Calculations on the neutral magnesium self-interstitial in CaMg₈Al₄ (C2/m) (26-atom simulation cell) with revTPSS yield a DOS within ~0.4 eV of EF of 0.397 states/eV per atom. With r²SCAN+rVV10, we obtain for a neutral Ru vacancy in RuRh3Co2Al6 (P4/mmm) (48-atom cell) a DOS within ~0.4 eV of EF of 0.250 states/eV per atom, a near-EF spin polarization of 20.11 %, a net magnetic moment of the simulation cell (spin only) of 2.684 μB and a largest atomic spin magnetic moment of 0.618 μB. Calculations on a neutral platinum-on-palladium antisite in CaPt₃PdB (P6/mmm) (36-atom simulation cell) with MS0 yield a DOS within ~0.4 eV of EF of 0.453 states/eV per atom. Calculations on nickel-site chromium in infinite-layer LaNiO₂ (substitution level 1/8) with DFT (PBEsol) yield a DOS within ~0.4 eV of EF of 0.257 states/eV per atom, a near-EF spin polarization of 14.74 %, a net magnetic moment of the simulation cell (spin only) of 1.973 μB and a largest atomic spin magnetic moment of 2.446 μB. Calculations on sulfur-site iodine (site 1 of 4) in 6R-tantalum disulfide (with 2.78% iodine) with r²SCAN+rVV10 (remark: doubtful: the cells may differ in a second way, such as a distortion that only some of them made, so their differences needn't come from the stated change) yield a DOS within ~0.4 eV of EF of 0.435 states/eV per atom. Calculations on a neutral Ti vacancy in TiCr2Mn (F-43m) (32-atom cell) with vdW-DF2 yield a DOS within ~0.4 eV of EF of 0.934 states/eV per atom, a net magnetic moment of the simulation cell (spin only) of 0.005 μB and a largest atomic spin magnetic moment of 0.001 μB. Calculations on calcium-site sodium in C15 CaPd₂ (Fd3̄m) (with 12.5% sodium) with DFT (PBEsol) yield a DOS within ~0.4 eV of EF of 0.484 states/eV per atom. Calculations on ZnCuAl₄O₈ (F4̄3m) with r²SCAN+D3(BJ) yield a DOS within ~0.4 eV of EF of 0.222 states/eV per atom, a near-EF spin polarization of -97.96 % and a largest atomic spin magnetic moment of 0.649 μB.